* MgGeF6 (space group Fm-3m), on the lattice of MgTiF6: GGA-PBEsol calculated band gap E_g 5.26 eV
* Cs3NaMoWO8 (space group P3m1), +1% biaxial strain in the (0001) plane, other dimensions held: vdW-DF3-opt1 calculated band gap E_g 4.58 eV
* monoclinic CsLiSnBr4Cl2 (space group C2, No. 5), -3% biaxial strain in the (001) plane: SG4 calculated band gap E_g 2.28 eV
* tetragonal ScPd2Ga (space group P4/mmm, No. 123): GGA-PBEsol calculated band gap E_g 0.00 eV